Calculated properties

| Formula | Space group | Case | Method | Remark | Result |
|---|---|---|---|---|---|
| tetragonal Al4 Ge1 Sb2 Te1 | I-42m | temperature: 300, mass of: Ge, mass: 118.7 | Boltzmann equation in r²SCAN+rVV10, with Ge's mass set to 118.7 | - | mean lattice thermal conductivity at 300 K by the Boltzmann equation in r2SCAN, with one element's mass changed 28.57 W/(m K); lattice thermal conductivity in its best direction at 300 K by the Boltzmann equation in r2SCAN, with one element's mass changed 29.27 W/(m K); lattice thermal conductivity in its worst direction at 300 K by the Boltzmann equation in r2SCAN, with one element's mass changed 27.17 W/(m K); ratio of the best direction's lattice thermal conductivity to the worst's at 300 K by the Boltzmann equation in r2SCAN, with one element's mass changed 1.08; mean lattice thermal conductivity with one isotope of each element at 300 K by the Boltzmann equation in r2SCAN, with one element's mass changed 30.75 W/(m K); mean width of the phonons, as a share of their frequency, at 300 K by the Boltzmann equation in r2SCAN, with one element's mass changed 0.40 % |
| Tb2C2Te | C2/c | temperature: 300, grain: 20, mass of: Tb, mass: 138.9 | Boltzmann equation in r²SCAN, with Tb's mass set to 138.9 | without scattering by electrons; metallic, and in good metals electrons carry most of the heat; the lattice part leaves out scattering by electrons, so may be too high | mean lattice thermal conductivity at 300 K by the Boltzmann equation in r2SCAN, with one element's mass changed 2.50 W/(m K); lattice thermal conductivity in its best direction at 300 K by the Boltzmann equation in r2SCAN, with one element's mass changed 3.19 W/(m K); lattice thermal conductivity in its worst direction at 300 K by the Boltzmann equation in r2SCAN, with one element's mass changed 1.98 W/(m K); ratio of the best direction's lattice thermal conductivity to the worst's at 300 K by the Boltzmann equation in r2SCAN, with one element's mass changed 1.61; mean lattice thermal conductivity with one isotope of each element at 300 K by the Boltzmann equation in r2SCAN, with one element's mass changed 2.53 W/(m K); lattice thermal conductivity along a at 300 K by the Boltzmann equation in r2SCAN, with one element's mass changed 3.03 W/(m K) |